DFT results

non-crystalline InGaZnO₄, O atom (bonded to 1 In, 1 Ga and 2 Zn; 3.21 Å from the defect) at an O vacancy (charge 0; the missing O was bonded to 2 Ga and 2 Zn; nearest metals Ga at 1.4 Å, Zn at 1.6 Å, Zn at 2.3 Å, Ga at 2.4 Å and Zn at 3.5 Å) by r2SCAN (remark: such values missed their lab check; a learned potential made the glass) => C_Q(¹⁷O) -2.68 MHz, η (EFG) 0.48